First-principles data

Within HSE06 with spin–orbit coupling, mobile holes (h⁺) in In₂CaAs₂ in R3̄m is found to have a peak thermoelectric power factor per relaxation time at 300 K of 3.5 ×10¹⁰ W/(m K² s), a peak thermoelectric power factor per relaxation time at 600 K of 8.7 ×10¹⁰ W/(m K² s) and a peak thermoelectric power factor per relaxation time at 900 K of 15 ×10¹⁰ W/(m K² s).

double perovskite InBa₂SbO₆ (at 600 K) was studied in DFT-r2SCAN, where its phonon frequency below which 50% of the heat is carried equals 84 cm^-1 and its phonon frequency below which 90% of the heat is carried equals 388 cm^-1.

Within r²SCAN with spin–orbit coupling, mobile electrons in Bi₂RuNiZr₂ in I4̄2d (remark: The undoped crystal's own electrons and holes change the coefficient by 10 μV/K or more up to 10¹⁸ per cm³ at 600 K and up to 10¹⁹ at 900 K, and the second set's often at heavier doping and lower temperature too. Those values hang on the gap, and on giving electrons and holes the same relaxation time. HSE06 gives these bands a gap of 0.67 eV) is found to have a peak thermoelectric power factor per relaxation time at 300 K of 6.8 ×10¹⁰ W/(m K² s), a peak thermoelectric power factor per relaxation time at 600 K of 18 ×10¹⁰ W/(m K² s) and a peak thermoelectric power factor per relaxation time at 900 K of 31 ×10¹⁰ W/(m K² s).

Within HSE06 with spin–orbit coupling, electrons in In3AlSb4 in P-43m is found to have a peak thermoelectric power factor per relaxation time at 300 K of 6.4 ×10¹⁰ W/(m K² s), a peak thermoelectric power factor per relaxation time at 600 K of 22 ×10¹⁰ W/(m K² s) and a peak thermoelectric power factor per relaxation time at 900 K of 43 ×10¹⁰ W/(m K² s).

IrSnCaO₆ in P3̄1c (at 300 K) was studied in DFT-r2SCAN, where its frequency below which phonons contribute 50% of κL in 100 nm grains equals 79 cm^-1 and its frequency below which phonons contribute 90% of κL in 100 nm grains equals 181 cm^-1.

Within r²SCAN+rVV10, BaS3 in Aea2 (remark: without LO-TO splitting) is found to have a highest Γ-point phonon frequency of 477 cm^-1.

chalcopyrite ZnSiAs₂ was studied in DFT-r2SCAN, where its longitudinal e_max equals 0.11 C/m², its highest longitudinal piezoelectric charge constant d equals 0.9 pC/N, its highest piezoelectric d constant for shear deformation equals 2.6 pC/N, its hydrostatic charge coefficient dh (absolute value) equals 0.0 pC/N, its longitudinal piezoelectric g constant maximised over direction equals 7.6 mV m/N and its largest squared thickness coupling factor equals 0.1 %.

Within DFT-r2SCAN, Ag₂SrSiSeS₃ in P1 (remark: signs depend on the cell's orientation) is found to have a Pockels coefficient r61 of 0.44 pm/V, a Pockels coefficient r13 of -0.38 pm/V, a Pockels coefficient r12 of 0.37 pm/V, a Pockels coefficient r51 of 0.35 pm/V, a Pockels coefficient r41 of 0.31 pm/V and a Pockels coefficient r52 of -0.24 pm/V.

Within r²SCAN with spin–orbit coupling, Sn₂Ba₄O in P2₁/m (remark: The undoped crystal's own electrons and holes change the coefficient by 10 μV/K or more up to 10²⁰ per cm³ at 300 K, up to 10²⁰ at 600 K and up to 10²⁰ at 900 K, and the second set's often at heavier doping and lower temperature too. Those values, of which some even have their sign reversed, hang on the overlap, and on giving electrons and holes the same relaxation time. r2SCAN can close a real gap. HSE06 gives these bands no gap) is found to have an intrinsic Seebeck coefficient at 300 K with DOS scattering of 29 μV K⁻¹, an intrinsic Seebeck coefficient at 600 K with DOS scattering of 48 μV K⁻¹ and an intrinsic Seebeck coefficient at 900 K with DOS scattering of 43 μV K⁻¹.

Within DFT-r2SCAN, InNbO4 in Pnc2 (at 300 K) is found to have a median mean free path (MFP) of heat-conducting phonons of 42 nm, a median phonon group velocity (heat-carrying modes) of 3.0 km/s and a τ_median of heat-conducting phonons of 12 ps.

Within DFT-r2SCAN, NaNd2IrO6 in P21/c is found to have a F_vib(50 K) of 59 meV/atom, a F_vib(100 K) of 57 meV/atom, a F_vib(200 K) of 46 meV/atom, a F_vib(298 K) of 27 meV/atom, a F_vib(600 K) of -68 meV/atom and a F_vib(1000 K) of -251 meV/atom.

Mobile electrons in BeZnS₂ in Cm was studied in r²SCAN with spin–orbit coupling, where its peak thermoelectric power factor per relaxation time at 300 K equals 8.8 ×10¹⁰ W/(m K² s), its peak thermoelectric power factor per relaxation time at 600 K equals 26 ×10¹⁰ W/(m K² s) and its peak thermoelectric power factor per relaxation time at 900 K equals 46 ×10¹⁰ W/(m K² s).

PdSe₂ in P2₁/c (at 600 K) was studied in r²SCAN+rVV10, where its percentage ratio of third-order to harmonic forces under classical thermal sampling equals 23, its percentage contribution of four-phonon processes to the scattering of heat-carrying phonons equals 22 and its Wigner coherence term as a percentage of total κL equals 2.

ScAuSrSe₃ in P2₁/m was studied in r²SCAN with spin–orbit coupling (remark: The undoped crystal's own electrons and holes change the coefficient by 10 μV/K or more up to 10¹⁹ per cm³ at 300 K, up to 10²⁰ at 600 K and up to 10²⁰ at 900 K, and the second set's often at heavier doping and lower temperature too. Those values, of which some even have their sign reversed, hang on the gap, and on giving electrons and holes the same relaxation time. r2SCAN usually makes a gap too narrow. HSE06 gives these bands a gap of 0.50 eV), where its thermoelectric power of the undoped crystal at 300 K equals -4 μV K⁻¹, its thermoelectric power of the undoped crystal at 600 K equals -11 μV K⁻¹ and its thermoelectric power of the undoped crystal at 900 K equals -19 μV K⁻¹.

Hg₂MgTe₃ in Cc was studied in r²SCAN+rVV10, where its average on-site harmonic force constant for magnesium equals 79 N/m, its average on-site harmonic force constant for mercury equals 62 N/m and its average on-site harmonic force constant for tellurium equals 100 N/m.

Within r²SCAN+rVV10, PtMnS₄ in C2/m is found to have an average on-site harmonic force constant for manganese of 193 N/m, an average on-site harmonic force constant for platinum of 331 N/m and an average on-site harmonic force constant for sulfur of 154 N/m.

Mobile electrons in ordered Ba₀.₅Ca₀.₅ZrO₃ in Imm2 was studied in HSE06 with spin–orbit coupling, where its Seebeck coefficient (1e+18 cm⁻³ doping, 300 K) equals -507 μV K⁻¹, its Seebeck coefficient (1e+19 cm⁻³ doping, 300 K) equals -313 μV K⁻¹, its Seebeck coefficient (1e+20 cm⁻³ doping, 300 K) equals -151 μV K⁻¹ and its Seebeck coefficient (1e+21 cm⁻³ doping, 300 K) equals -73 μV K⁻¹.

YBaTe₂F in P4/mmm (at 300 K) was studied in r²SCAN+rVV10, where its frequency below which phonons contribute 50% of κL in 100 nm grains equals 103 cm^-1 and its frequency below which phonons contribute 90% of κL in 100 nm grains equals 182 cm^-1.

Within DFT-r2SCAN, Gd₂O₃ in R3̄c is found to have a Gd c-axis RMS displacement at 298 K of 0.073 Å, a Gd RMS displacement ⊥ c at 298 K of 0.066 Å, an O c-axis RMS displacement at 298 K of 0.090 Å and an O RMS displacement ⊥ c at 298 K of 0.081 Å.

Within DFT-r2SCAN, chalcopyrite ZnGeP₂ in I4̄2d is found to have an average linear thermal expansion coefficient at 300 K of 6.4 ppm/°C, a mean coefficient of linear thermal expansion from 300 to 1000 K of 7.3 ppm/°C, an αL (full QHA, 300 K) of 6.5 ppm/°C, a mean Gruneisen coefficient γ(300 K) of 0.87, a thermal pressure coefficient at 300 K of 1.6 MPa/K and a zero-point volume expansion of 0.50 % of volume. Measurements on it find a linear thermal expansion coefficient of 7.8 10⁻⁶/K (tetragonal, single crystal, along a).

CdZn3S4 in P-43m (at 300 K) was studied in DFT-r2SCAN, where its frequency below which phonons contribute 50% of κL in 100 nm grains equals 58 cm^-1 and its frequency below which phonons contribute 90% of κL in 100 nm grains equals 138 cm^-1.

CrTeS₄ in P2/m (at 300 K) was studied in r²SCAN+rVV10, where its frequency below which phonons contribute 50% of κL in 100 nm grains equals 86 cm^-1 and its frequency below which phonons contribute 90% of κL in 100 nm grains equals 183 cm^-1.

Within HSE06 with spin–orbit coupling, mobile holes (h⁺) in Ca₂Sb₂O₂Se₃ in C2/m is found to have a peak thermoelectric power factor per relaxation time at 300 K of 5.5 ×10¹⁰ W/(m K² s), a peak thermoelectric power factor per relaxation time at 600 K of 19 ×10¹⁰ W/(m K² s) and a peak thermoelectric power factor per relaxation time at 900 K of 37 ×10¹⁰ W/(m K² s).

Within DFT-r2SCAN, AlPO₄ in C2 (remark: without LO-TO splitting) is found to have a highest Γ-point phonon frequency of 1260 cm^-1.

Within HSE06 with spin–orbit coupling, Mo₃TlTe₃ in P6₃/m is found to have an undoped electrical conductivity over relaxation time along the a axis at 300 K of 1.0 ×10¹⁸ per Ω m s, an undoped electrical conductivity over relaxation time along the a axis at 600 K of 1.1 ×10¹⁸ per Ω m s, an undoped electrical conductivity over relaxation time along the a axis at 900 K of 1.1 ×10¹⁸ per Ω m s, an intrinsic σ/τ along c at 300 K of 140 ×10¹⁸ per Ω m s, an intrinsic σ/τ along c at 600 K of 150 ×10¹⁸ per Ω m s and an intrinsic σ/τ along c at 900 K of 160 ×10¹⁸ per Ω m s.

Ge₂ON₂ in Imm2 (at 600 K) was studied in DFT-r2SCAN, where its intragranular κ_lat along the a axis (grain size 100 nm) equals 23 W/m·K, its intragrain lattice thermal conductivity along b for a grain size of 100 nm equals 13 W/m·K and its c-axis lattice thermal conductivity of a single 100 nm grain equals 12 W/m·K.

C10H14 in P21/c was studied in r²SCAN+rVV10 (remark: has imaginary modes; without LO-TO splitting), where its highest Γ-point phonon frequency equals 3167 cm^-1.

Pt₄Ti₂HfSb₄ in I4̄2m was studied in DFT-r2SCAN (remark: signs depend on the cell's orientation), where its piezo constant e14 equals -0.20 C/m² and its piezo constant e36 equals -0.15 C/m².

P in P-3m1 (at 600 K) was studied in r²SCAN+rVV10, where its percentage ratio of third-order to harmonic forces under classical thermal sampling equals 20, its percentage contribution of four-phonon processes to the scattering of heat-carrying phonons equals 22 and its Wigner coherence term as a percentage of total κL equals 0.00.

Within DFT-r2SCAN, Lu₂BaS₄ in Pnma (at 300 K) is found to have a κL along a of 2.9 W/m·K, a LTC along the b-axis of 5.4 W/m·K and a c-axis lattice thermal conductivity of 2.8 W/m·K.

Within PBEsol with spin–orbit coupling, Pt₂PdCa₂ in Immm is found to have a critical temperature Tc (Coulomb pseudopotential μ* = 0.10) of 0.00 K and a critical temperature Tc (Coulomb pseudopotential μ* = 0.16) of 0.00 K.

SnTl₃K₃O₈ in R3̄m (at 300 K) was studied in DFT-r2SCAN, where its κL equals 3.2 W/m·K, its κL (isotopically pure) equals 3.2 W/m·K, its lattice thermal conductivity at a crystallite size of 100 nm equals 2.4 W/m·K, its phonon thermal diffusivity equals 1.5 mm²/s, its CV equals 2.18 MJ/(m³ K) and its heat-capacity-weighted anharmonic phonon linewidth as a percentage of frequency equals 3.7.